Simulation summary

[r2SCAN's bands fitted to HSE06's (with spin-orbit coupling)] Ba2HfTe4 in Pbam, temperature: 900, bands: hse06, carriers: electrons, doping: 19: band-gap energy of the bands employed, from HSE06 with spin-orbit coupling (SOC) = 0.83 eV